Simulation summary

Task: estimate the the mean of r2SCAN and BEEF-vdW result for atomic oxygen on a Cu monolayer on Ir/Cu(111) at a strain of +10%.
Answer: Ead of O at 1/4 ML coverage -2.08 eV, differential O adsorption energy from 1/4 to 1/2 ML -1.01 eV, differential O adsorption energy from 1/2 to 1 ML 0.325 eV, ΔΦ at 1/4 ML 0.93 eV, out-of-plane O vibration frequency at 1/4 monolayer 445 1/cm and energy of interchanging the first and second layers of the O-covered surface 0.054 eV per atom

Task: estimate the PET-MAD (a learned potential, free layers: 2, layers: 4) result for O2 on the platinum (111) surface at an oxygen coverage of 3/8 monolayer (oxygen placed away from the pair).
Answer: O2 dissociation barrier height 0.00 eV and dissociative adsorption energy of O2 -1.92 eV

Q: What does HSE06 (CP2K, on a learned potential's structure) give for C migration along O-Si⁴⁺-O at the Si(001)/SiO2 interface under +4.5% strain (model A, around site 31, Si-O-Si angles 161° and 148°)?
A: The E_final − E_initial for the jump is -1.20 eV and the diffusion barrier is 1.60 eV.

Q: What does r2SCAN give for a Σ3 twist (110) grain boundary in Mo with C in hole 2?
A: The average segregation energy per defect is -1.24 eV, the GB energy is -0.238 J/m2, the excess volume Vex is 0.265 Å and the GB resistance-area product (RA) is 0.8685 fΩ m².